Computed values

[M08-SO] Ba2HgAs2 (Cmc21): calculated smallest direct gap = 1.750 eV
[HISS] B2 MnRh: net moment = 2.42 μB per atom
[rev-vdW-DF2] CrNi2Se4 (P-42m): energy of formation = -0.31 eV per atom
[DFT (r2SCAN)] Y2Pt2In (P4/mbm), +1.5% biaxial strain in the (001) plane: mean in-plane stress, positive in tension = 2.361 GPa
[DFT-LDA] LaNi (P63/mmc): energy of formation = -0.26 eV per atom [experimental value: LaNi (Cmcm): formation enthalpy -49.6 kJ/mol (298 K, high temperature calorimetry)]
[DFT (PBEsol)] VAg8 (I4/mmm): net moment = 0.37 μB per atom
[OFR2] AgAl4Co2Ni (Pmm2), on the lattice of Co2NiCuAl4: density of states within about 0.2 eV of the Fermi level = 0.422 states/eV per atom
[DFT (r2SCAN)] FeSbTe (P21/c), +0.75% uniaxial strain along [100] (remark: doubtful): mean electron mass = 2.74 electron masses